Calculated properties

| compound | symmetry | case | measured | theory | remark | result |
|---|---|---|---|---|---|---|
| NdCu₂Sn₂ | C2/m | - | - | r2SCAN+rVV10 | - | volume 20.7 Å³/atom |
| Ni2Ge | Pnma | (010) surface | - | the study of adsorption in the RPA (on RPBE's orbitals and structures) | - | energy of CO on one atom less that at its best other site, in the RPA 0.05 eV |
| Mg2Au5Al | Pbam | (201) surface | - | r2SCAN | on (201), next to Au | energy of H2's fragments side by side in r2SCAN 0.24 eV |
| Hg8Cd7NiO16 | C2/m | - | - | HSE06 | - | largest atomic moment 1.73 μB; magnetisation 0.05 T |
| Ta6NbW3 | P4/mmm | - | - | r2SCAN | - | bulk modulus 228 GPa |
| Ti2FeRu3Rh2B2 | Pbam | - | Ti2FeRu3Rh2B2 (P4/mbm): saturation moment per atom 0.17 μB (5 K, at 7 T) | r2SCAN | - | net magnetic moment 0.00 μB/atom |
| K₂(N₃)Br | P4/mbm | - | - | HSE06 | - | computed least direct gap 4.99 eV; density 2.49 g/cm³; energy above competing phases 26 meV/atom |
| V15RuP64 | C2 | - | - | r2SCAN | - | volume 16.6 Å³/atom |